Calculated properties

Crystal; Symmetry; System; Theory; Remark; Theoretical VBM–CBM gap [eV]
InNi2La (11-20); R-3m; film thickness 11.1 Å; DFT-PBEsol; -; 0.00
GaIrSc; P-62m; -; TASK; -; 0.00
Ca3STe2 (10-10); P6_3/mmc; film thickness 7.3 Å; optPBE-vdW; doubtful: the cells may differ in a second way, such as a distortion that only some of them made, so their differences needn't come from the stated change; 0.56
AlCo2YC (1 0 0); Cmcm; film thickness 5.7 Å; DFT-PBEsol; -; 0.00